Computed values

Rb3La2SmTe6 (C2/m) by r2SCAN+rVV10 → hole mass (along b) 0.52 m_e, hole mass (along a) 0.52 m_e, hole mass (normal to the ab plane) 2.6 m_e